Calculated properties

low-density non-crystalline InGaZnO$_{4}$ (mass density 5.24 g/cm³), O atom (bonded to 1 In, 1 Ga and 1 Zn; to 1 In, 1 Ga and 2 Zn without the defect; 2.91 Å from the defect) at an O vacancy holding one H (charge +1; as H on metal; the missing O was bonded to 2 Ga and 2 Zn; nearest metals Ga at 1.8 Å, Ga at 1.9 Å, Zn at 2.6 Å, Zn at 3.3 Å and Zn at 3.6 Å) | r2SCAN meta-GGA (remark: such values missed their lab check; a learned potential made the glass) | oxygen-17 quadrupolar coupling C_Q: 3.98 MHz | electric field gradient asymmetry parameter: 0.49
a single Co adatom on one layer of pseudomorphic Ag on Mo(110) | transition-state theory on r2SCAN+rVV10 (remark: not checked against measurements; the clean slab's structure differs between functionals; the added element's arrangement is assumed) | adatom hop rate per path along the easy diffusion direction at 25 °C: 3.7e+07 s⁻¹ | adatom hop rate per path along the easy diffusion direction at 100 °C: 3.4e+08 s⁻¹ | adatom hop rate per path along the easy diffusion direction at 250 °C: 4.4e+09 s⁻¹ | adatom hop rate per path along the easy diffusion direction at 400 °C: 1.8e+10 s⁻¹
Zn$_{4}$SeS$_{3}$ [P-43m], substitutional antimony on the selenium site, ordered phase of the alloy | HSE06 hybrid DFT (remark: not checked against measurements) | zero-phonon line (ZPL) for electron capture at q = 0: 1.70 eV | Franck–Condon shift for electron capture at charge 0: 0.47 eV | average phonon energy ⟨ħω⟩ for electron trapping at a defect of charge 0: 28 meV | Huang–Rhys factor S (lower bound, electron capture, q = 0): 17.0 | classical barrier for nonradiative electron capture in the 0 charge state: 0.80 eV | PL peak position for radiative electron capture by the 0 charge state: 1.23 eV
hydroxylated monoclinic HfO$_{2}$(-111) with 2.3 terminal and 2.3 bridging OH/nm², reaction O-Hf(MeCp)2(OMe)* + H2O → O-Hf(MeCp)2(OH)* + MeOH (co-reactant's ligand exchange; following O-H* + Hf(MeCp)2Me(OMe) → O-Hf(MeCp)2(OMe)* + CH4; the grafted Hf is bonded to one O of the surface), cell cross-section 1.31 nm² parallel to the surface | HSE06-D3(BJ)//r2SCAN+rVV10 (remark: r2SCAN+rVV10 missed its lab check on barriers; a higher saddle may lie on the way; the barrier may be largely the molecule's release from another site) | energy barrier measured from the adsorbed state: 1.63 eV | E$_{TS}$ relative to separated reactants: 0.46 eV | E$_{a}$,rev (from adsorbed products): 1.04 eV
amorphous SiO$_{2}$ surface model (OH coverage = 4.1 nm⁻²), band of the bend of OH bonded to Si (the lower in wavenumber of 2 such; one mode per cell) at the reacting site before the step O-H* + O-Hf(C5H5)(NMe2)2* → (O)2Hf(C5H5)(NMe2)* + HNMe2 (earlier: HfCp(NMe2)3 binds at O-H and loses NMe2 as HNMe2), cell covering 1.5 square nanometres | rev-vdW-DF2 (remark: such values missed their lab check in r2SCAN+rVV10; one small patch, and a learned potential made the glass) | ν̃_harm: 1047 cm-1
pristine Si(001)(2×1), band of the rock of SiH3 bonded to C (mixed with the motion of the slab's own bonds; skeletal bend at C bonded to four Si; the lower in wavenumber of 2 such; one mode per cell) at the reacting site after the step SiH4(g) → SiH3* + H* (at the two atoms of one dimer (bare Si and bare C)), cell covering 2.4 square nanometres | r2SCAN+rVV10 (remark: the structure has an imaginary mode, so may not be a minimum; the product may have lower forms) | ν̃_harm: 537 cm-1 | harmonic wavenumber ν̃ of the deuterated analogue (D instead of H): 444 cm-1
adsorbate-free Ru(0001), surface Ru atom (bonded to 9 Ru, and to C of the adsorbate; level with the adsorbate-free surface's top heavy atom; one of 3 alike) beside the adsorbed product of the step Pt(MeCp)Me3 → C9H15Pt* + H* (Pt(MeCp)Me3 dissociates at a C-H bond of the ring's methyl), surface coverage 0.99 nm⁻² | r2SCAN+rVV10 (remark: the product may have lower forms) | smallest bonded Ru–Ru distance: 2.56 Å | largest bond length d(Ru–Ru): 2.76 Å | surface–adsorbate Ru–C bond length: 2.24 Å
NH$_{2}$/NH-terminated amorphous Si$_{3}$N$_{4}$ (4.3 NH$_{2}$/nm², 4.3 NH/nm²), MoCl5 adsorbed on a full inhibitor layer of pinacolborane (bound by HBpin + H* → BC6H12O2* + H2; 1.7 per nm²), less one molecule per cell,, 1.16 nm² supercell, gas pressure 10 Pa | transition-state theory on r2SCAN+rVV10 (remark: not checked against measurements; one patch of a glass that a learned potential made; the slab has a lower form; with estimated vibrations) | log10 θ$_{mol}$,eq (fractional, non-reactive) at 400 °C: -3.9
neutral V atom interacting with a neutral Te atom in vacuum, lowest state found, referenced to the free atoms | scalar-relativistic PBE0 (remark: not checked against measurements) | potential energy of interaction with the atoms 0.7 Å apart: 625.5 eV | potential energy of interaction with the atoms 0.8 Å apart: 391.7 eV | potential energy of interaction with the atoms 0.9 Å apart: 257.4 eV | potential energy of interaction with the atoms 1 Å apart: 171.7 eV | potential energy of interaction with the atoms 1.1 Å apart: 113.9 eV | potential energy of interaction with the atoms 1.2 Å apart: 74.25 eV
the reaction CH2NH2* → CH2NH* + H* on N-terminated ε-TaN(10-11) | optB88-vdW//rev-vdW-DF2 (remark: the same calculation in rev-vdW-DF2 missed its lab check) | transition-state energy relative to the adsorbed reactant: 0.95 eV
the aqueous cleavage of the Si-F bond of SiH2(SiH3)-F (a cluster model of silicon after a halogen's etch) by OH⁻, 3 further explicit waters, etchant at 1 mol/L, associative path | DLPNO-CCSD(T)/CBS//B3LYP-D4 plus ωB97M-V/SMD solvation (remark: this method missed its lab check; the change with temperature is unreliable; rough, as its top isn't a saddle) | common logarithm of the transition-state theory (TST) rate per bond per second in 1 molar etchant at 80 °C: 6.3
the reaction Mo(NH3)F5* → Mo(NH3)F4* + F* on Mo/N-terminated β-Mo2N(001) | r2SCAN+rVV10//rev-vdW-DF2 (remark: this method puts whole depositions too far uphill; may include the slab's own magnetism) | reaction energy for separately adsorbed reactants and products: -2.13 eV
non-polar orthorhombic (Pbcn) HfO2 with Sc on 3.12% of the cation sites and Ta on 3.12% of the cation sites, stress-free, one quasi-random Hf30ScTaO64 cell | r2SCAN meta-GGA (remark: not checked against measurements) | theoretical VBM–CBM gap (counting any defect levels): 4.80 eV
amorphous Al2O3 with 7.2 OH per nm², reaction PhCOOH → C7H5O2* + H* (by O-H scission; PhCOOH = benzoic acid), 1.11 nm² cell | rev-vdW-DF2//r2SCAN+rVV10 (remark: not checked against measurements; one patch of a glass that a learned potential made; other bonds change too; the slab has a lower form) | annealed-surface reaction energy, separated reactants to adsorbed products: -1.55 eV
bare W(110), H2 adsorbed on a full inhibitor layer of butanal (bound by butanal → C4H7O* + ½ H2; 4.0 per nm²), 1.48 nm² cell | optB88-vdW//r2SCAN+rVV10 (remark: r2SCAN+rVV10 missed its lab check on layers' densities and losses) | energy of molecular adsorption, with negative values meaning bound: -0.07 eV
O vacancy near the interface of SiO$_{2}$ on the ±c polar faces of 4H-SiC, 0.9 Å into the amorphous SiO2 from interface 1, the Si face, (0001), of 4H-SiC against SiO2, total charge 0, reaction: Si-Si + H2O → Si-OH + H-Si | r2SCAN+rVV10 + transition-state theory with a kT/h prefactor (remark: one path at one site in one model; the bonds that change differ from those named; an end point may not be fully relaxed; more than one step, with one saddle converged; not checked against measurements) | base-10 logarithm of the zero-point-corrected forward rate in s⁻¹ at 125 °C: -9.6 | base-10 logarithm of the zero-point-corrected forward rate in s⁻¹ at 400 °C: -0.2 | log10(k$_{rev}$/s⁻¹) with zero-point energy correction at 125 °C: -12.9 | log10(k$_{rev}$/s⁻¹) with zero-point energy correction at 400 °C: -2.1